First-principles data

According to r²SCAN, Rb3AuSn4 [Pmmn] has a shear modulus of 8 GPa and a Young's modulus of elasticity of 21 GPa.
At the r2SCAN+U level, Ca4Fe9O17 [P1] shows a shear modulus of 58 GPa and a Young's modulus of elasticity of 153 GPa.
According to r2SCAN+U, Mn2Te3O8 [#15] has a shear modulus of 25 GPa and a Young's modulus of elasticity of 62 GPa.
At the r²SCAN level, B2 CoGa [Pm-3m] shows a shear modulus of 93 GPa and a Young's modulus of elasticity of 238 GPa.